| compound | case | functional | remark | thermochemical onset at 0 K [eV] |
|---|---|---|---|---|
| gas-phase electron-impact dissociative ionization Mo(C₄H₆)(CO)₄ + e⁻ → CO⁺ + Mo(C₄H₆)(CO)₃ + 2e⁻ | ligand: butadiene | B2GP-PLYP-D3(BJ)//ωB97X-D3(BJ) | not checked against measurements | 15.45 |
| electron-induced dipolar dissociation of gaseous InH₂(NH₃) into H⁻ and InH(NH₃)⁺ | - | B2GP-PLYP-D3(BJ)//ωB97X-D3(BJ) | not checked against measurements | 7.91 |
| breakup of a free Ti(OH) molecule into atomic titanium and OH⁻ on electron capture | - | ωB97M-V//ωB97X-D3(BJ) | not checked against measurements; a ground state's spin is unsure | 2.66 |
| gas-phase dissociative ionization e⁻ + TeCl(NMe2) → Te(NMe2) + Cl⁺ + 2 e⁻ | - | ωB97M-V//ωB97X-D3(BJ) | not checked against measurements | 15.73 |
| gas-phase dissociative electron attachment e⁻ + SnMe3(OMe) → SnMe2(OMe) + CH3⁻ | - | ωB97M-V//ωB97X-D3(BJ) | not checked against measurements | 2.89 |
| gas-phase ion-pair formation e⁻ + SiMe2(NCO) → SiMe(NCO)⁺ + CH3⁻ + e⁻ | - | B2GP-PLYP-D3(BJ)//ωB97X-D3(BJ) | not checked against measurements | 10.67 |
| gas-phase electron-impact dissociative ionization e + WOF₄ → WF₄⁺ + O + 2e | - | r2SCAN-D4//ωB97X-D3(BJ) | not checked against measurements | 16.22 |
| gas-phase dissociative ionization e⁻ + Si(nPr)F3 → SiF3 + nPr⁺ (rearranged) + 2 e⁻ | - | ωB97M-V//ωB97X-D3(BJ) | not checked against measurements | 11.35 |
| gas-phase negative ion formation via e⁻ + CH₃CF₂ → CH₃CF + F⁻ | parent molecule: 1,1-difluoroethyl radical | CCSD(T)//ωB97X-D3(BJ) | not checked against measurements | 1.25 |
| the gas-phase ion-pair formation e⁻ + AlEt2 → AlEt⁺ + C2H5⁻ + e⁻ | - | CCSD(T)//ωB97X-D3(BJ) | not checked against measurements | 9.42 |
| gas-phase dissociative ionization e⁻ + FeCp(CO) → FeCp + CO⁺ + 2 e⁻ | - | ωB97M-V//ωB97X-D3(BJ) | not checked against measurements; a ground state's spin is unsure | 15.90 |
| gas-phase dissociative electron attachment e⁻ + MeSH → SMe + H⁻ | parent molecule: methanethiol | CCSD(T)//ωB97X-D3(BJ) | not checked against measurements | 2.94 |
| gas-phase ion-pair formation e⁻ + SiN → Si⁻ + N⁺ + e⁻ | parent molecule: silicon mononitride | PBE0-D3(BJ)//ωB97X-D3(BJ) | not checked against measurements | 17.66 |
| dissociative ionization of gaseous SiHF₂I into SiHF₂ + I⁺ + 2 e⁻ by electron impact | - | ωB97M-V//ωB97X-D3(BJ) | not checked against measurements | 13.66 |
| gas-phase dissociative electron attachment e⁻ + ZrCl3(Me-amd) → ZrCl2(Me-amd) + Cl⁻ | Me-amd: N,N'-dimethylacetamidinato | ωB97M-V//ωB97X-D3(BJ) | not checked against measurements | 1.15 |
| the gas-phase ion-pair formation e⁻ + Si(allyl)Cl3 → Si(allyl)Cl2⁺ + Cl⁻ + e⁻ | - | CCSD(T)//ωB97X-D3(BJ) | not checked against measurements | 8.27 |
| H⁺ ejection from gaseous CF₃CH=CHF under electron impact (products: CF₃CHCF + H⁺ + 2 e⁻) | parent molecule: (E)-1,3,3,3-tetrafluoropropene | B2GP-PLYP-D3(BJ)//ωB97X-D3(BJ) | this method's mean absolute error is over its lab check's limit | 18.37 |
| the gas-phase dissociative electron attachment e⁻ + IrH2Cl2 → IrHCl2 + H⁻ | - | CCSD(T)//ωB97X-D3(BJ) | not checked against measurements | 2.01 |
| gas-phase ion-pair formation e⁻ + MoCp2(OH) → MoCp2⁺ + OH⁻ + e⁻ | - | ωB97M-V//ωB97X-D3(BJ) | not checked against measurements | 7.29 |
| electron-induced dipolar dissociation of gaseous CHFBrI into Br⁻ and CHFI⁺ | - | B2GP-PLYP-D3(BJ)//ωB97X-D3(BJ) | not checked against measurements | 7.52 |
| gas-phase dissociative electron attachment e⁻ + NiH(dmap) → Ni(dmap)⁻ + H | dmap: 1-dimethylamino-2-propoxo | r2SCAN-D4//ωB97X-D3(BJ) | not checked against measurements; a ground state's spin is unsure | 2.51 |
| electron-induced dipolar dissociation of gaseous GeOI₂ into O⁻ and GeI₂⁺ | - | r2SCAN-D4//ωB97X-D3(BJ) | not checked against measurements | 11.00 |
| gas-phase electron-impact dissociative ionization e + HNO → NO⁺ + H + 2e | - | r2SCAN-D4//ωB97X-D3(BJ) | not checked against measurements | 11.47 |
| gas-phase dissociative electron attachment e⁻ + InMe3(NCMe) → InMe2(NCMe) + CH3⁻ | NCMe: acetonitrile | B2GP-PLYP-D3(BJ)//ωB97X-D3(BJ) | not checked against measurements | 2.80 |